DFT results

formula	functional	result
MgCu2-type BaPt2	DFT-r2SCAN	bulk modulus 116 GPa
orthorhombic inverse perovskite Sr3SiO	DFT-HSE06	net moment 0.00 μB/atom